Simulation summary

## Co(0001) (clean surface), surface Co atom (bonded to 9 Co, and to N of the adsorbate; level with the adsorbate-free surface's top heavy atom) beside intact adsorbed pyrrole, surface coverage 1.19 nm⁻²
r2SCAN+rVV10 results
shortest Co–Co bond length: 2.41 Å
maximum bond distance r_max(Co–Co): 2.55 Å
d(Co–N_ads): 2.02 Å